Computed values

According to HSE06, Ca1 O4 Sc2 (No. 62) (uniaxial ε_[010] = +4.5%, ε⊥ = 0) has a calculated electronic band gap of 5.20 eV.
At the MACE-MPA-0 (machine-learned potential) level, O1 Sb1 Se1 (No. 139) (remark: without LO-TO splitting) shows a maximum zone-center phonon frequency (no LO-TO splitting) of 340 cm⁻¹.
According to HSE06, Li3 Nb1 S2 Se2 (No. 9) (Cc-ordered, unlike-pair fraction 67%) has a ρ of 2.371 g cm⁻³, an average nearest-neighbor distance of 2.383 angstrom, a length of lattice vector a of 14.87 angstrom, a cell length b of 8.729 angstrom, a cell length c of 8.735 angstrom and a conventional unit-cell parameter β of 124.0 °.
According to r2SCAN+D3(BJ), γ-glycine (C2H5NO2) (P31) (at 2 GPa) (remark: doubtful) has an orientationally averaged effective hole mass (harmonic average) of 4.392 m_0.